First-principles data

RPBE gives W self-diffusion in bulk W (remark: the same calculation in r2SCAN missed its lab check; the path in the bulk is nearly flat, and its top is unsure) a migration barrier of the W self-interstitial of 0.00 eV.
DFT (r2SCAN) predicts that W self-diffusion along the coincidence interface of W(110) with Al-terminated α-Al2O3(0001) (near-coincidence 11:4 cell, rotated through 7.1°, Al₂O₃ layer under 3% and -3.4% in-plane strain) (remark: this method missed its lab check; an idealized interface; metastable, as the host can rebuild around the defect; the cell's two interfaces act on each other across the thin layer) has an E_m of the W self-interstitial along [1̄11] of 2.33 eV and an E_m of the W self-interstitial along [11̄2] of 2.33 eV.